Crystal & System & Functional & Remark & Gibbs energy rise at 25 °C (between the two points that set ωB97M-V's barrier) [kJ/mol] \\
\hline
the aqueous cleavage of the Si-C bond of Si(OH)2F-CH2SiH3 (a cluster model of SiC or SiCO) by H3PO4 & 3 further explicit waters, etchant at 1 mol/L, associative path & B3LYP-D4/C-PCM & this method missed its lab check & 170.9 \\